Simulation summary

Formula & System & Theory & Remark & Lower end of the band's harmonic frequency range [cm^-1] & Highest harmonic normal-mode frequency within the band [cm^-1] \\
\hline
Q³ α-cristobalite SiO2(101) surface (4.9 SiOH nm⁻²) & band of the antisymmetric C-H stretch of CH3 bonded to N (the higher in wavenumber of 2 such; 5 modes per cell) at the reacting site after the step O-H* + HfCp(NMe2)3 → O-Hf(NMe2)3* + CpH, simulation cell of 1.6 nm² & r2SCAN+rVV10 & such values missed their lab check in r2SCAN+rVV10; the product may have lower forms & 3045 & 3113 \\